Computed values

formula  symmetry  system  method  remark  result
Br2 Cl2 Cs2 Pt1  Pmm2  -3% biaxial strain in the (001) plane  r2SCAN  -  first-shell Cs bond distance (max.) 3.685 Å; out-of-plane strain normal to (001) 2.285 %
ordered Cs0.2K0.8H  C2/m  -1.5% biaxial strain in the (001) plane  r2SCAN  -  first-shell Cs bond distance (max.) 3.050 Å; out-of-plane strain normal to (001) 0.809 %
Cl5 Cs2 I1 Sn2  Amm2  +2% biaxial strain in the (001) plane  HSE06  -  first-shell Cs bond distance (max.) 3.969 Å; out-of-plane strain normal to (001) -0.903 %
Ag1 Cs1 K1 Sb1  P21/m  -3.6% biaxial strain in the (001) plane  HSE06  -  first-shell Cs bond distance (max.) 4.175 Å; out-of-plane strain normal to (001) 4.999 %
orthorhombic CsPbBr3  Pnma  -1.6% uniaxial strain along [010]  r2SCAN  -  first-shell Cs bond distance (max.) 3.956 Å; average transverse strain 0.600 %
Be1 Br1 Cl2 Cs1  Cc  +1.2% uniaxial strain along [100]  r2SCAN  -  first-shell Cs bond distance (max.) 3.682 Å; average transverse strain -0.125 %
Cd2 Cs2 Po2 S1  C2/m  +2% uniaxial strain along [001]  HSE06  -  first-shell Cs bond distance (max.) 3.452 Å; average transverse strain -0.479 %
Cs2Bi2O5  P1  -2.25% uniaxial strain along [100]  PBEsol  doubtful  first-shell Cs bond distance (max.) 3.656 Å
Br5 Cs1 Mg1 Rb2  Immm  -0.75% biaxial strain in the (100) plane  r2SCAN  -  first-shell Cs bond distance (max.) 3.941 Å; out-of-plane strain normal to (100) 0.415 %
black orthorhombic CsPbI3  -  -  HSE06  -  first-shell Cs bond distance (max.) 4.453 Å
Cs1 Li2 O4 Rb1 Zn2  C222  +1% uniaxial strain along [001]  r2SCAN  -  first-shell Cs bond distance (max.) 3.842 Å; average transverse strain -0.215 %